r2SCAN gives In2Te (P-3m1) a volume of 31 Å3/atom.